Calculated properties

Formula	Space group	Case	Method	⁷⁵As nuclear quadrupole coupling constant [MHz]	net spin within the atom's Voronoi cell [electrons]
zinc-blende GaAs	F-43m	Pt_{i}, charge +1, spin 1/2, about C1 symmetry, nucleus: As with 1 Pt at 2.36 Å and 3 Ga at 2.44 to 2.75 Å, with the most spin	DD-PBE0 on HSE06 geometries	68.6	0.360